First-principles data

r2SCAN+rVV10 run on glassy Te77Ge23 (remark: a learned potential made the glass) finished: mass density = 5.40 g/cm3
r2SCAN+rVV10 run on amorphous Si65Al30Y5 oxynitride with 55% N (remark: a learned potential made the glass; this method failed its lab check; its conductivities tend to be low) finished: thermal conductivity (Allen-Feldman, 300 K) = 1.17 W m⁻¹ K⁻¹, thermal diffusivity (300 K) = 0.559 mm²/s
r2SCAN+rVV10 run on glassy Ta2O5-Ga2O3-HfO2 (molar ratio 49.1:26.3:24.6) (remark: a learned potential made the glass) finished: harmonic heat capacity at 100 K = 0.138 J/g·K, harmonic heat capacity at 150 K = 0.202 J/g·K, harmonic heat capacity at 200 K = 0.251 J/g·K, harmonic heat capacity at 250 K = 0.289 J/g·K, harmonic heat capacity at room temperature = 0.318 J/g·K, harmonic heat capacity at 400 K = 0.356 J/g·K
r²SCAN run on amorphous Al36La24Si23Hf17 oxide (remark: a learned potential made the glass) finished: low-frequency dielectric constant = 12.900